When an intermediate of the gas-phase ligand exchange Ir(EtCp)(cod) + AlH3 → IrH(cod) + AlH2(EtCp) (singlet, with both the old and the new bonds; cod: 1,5-cyclooctadiene) is calculated with ωB97X-D3(BJ), the Ir-C distance (bond that the reaction breaks) is 2.25 Å, the Ir-C Mayer bond order (bond that the reaction breaks) is 1.08, the Al-H distance (bond that the reaction breaks) is 1.86 Å, the Al-H Mayer bond order (bond that the reaction breaks) is 0.36, the Ir-H distance (bond that the reaction forms) is 1.68 Å and the Ir-H Mayer bond order (bond that the reaction forms) is 0.59.

When [Co(C₂H₄NO₂)(H₂O)₄]2+ = [Co(C₂H₄NO₂)(OH)(H₂O)₃]+ + H+ (aqueous) (ligand, in any protonation state: glycinate) is calculated with DLPNO-CCSD(T)/CBS//B3LYP-D4 plus ωB97M-V/SMD solvation with no outer waters and a literature proton hydration energy (remark: the same calculation in ωB97M-V/SMD missed its lab check; the method's mean absolute error on like measurements is 4.4 log units; a large T1 diagnostic), the pKa at 25 °C is 0.2.

When an ordered monolayer of the thiol C12H23F3S (R-SH → RS* + ½ H2, R = 12,12,12-trifluorododecyl) on bare Pt(111) is calculated with optB88-vdW on rev-vdW-DF2 geometries (remark: not checked against measurements; a small difference, which magnifies errors), the reaction energy per added molecule (on going from 3.75 to 4.28 per nm², negative if favourable) is -2.3 eV and the reaction energy per added molecule (on going from 4.28 to 5.00 per nm², negative if favourable) is -1.7 eV.

When chd adsorbed on Ir(111) precovered with 2.5 Me-amd per nm² (1.61 nm² cell, Me-amd: N,N'-dimethylacetamidinate, chd: 1,3-cyclohexadiene) is calculated with r2SCAN+rVV10//rev-vdW-DF2 (remark: the same calculation in rev-vdW-DF2 missed its lab check on clean surfaces), the adsorption energy (negative if bound) is -2.09 eV.